First-principles data

Formula; Case; Functional; Mean nearest-neighbour distance [angstrom]; out-of-plane distance between the outermost atoms [angstrom]; Lattice constant a [angstrom]; Lattice parameter b [angstrom]; Average bond length from Sb to its 3 closest atoms [angstrom]; Average bond length from Bi to its 3 closest atoms [angstrom]
BiSbOS2; nanosheet; r²SCAN; 2.328; 3.285; 4.141; 10.31; 2.373; 2.444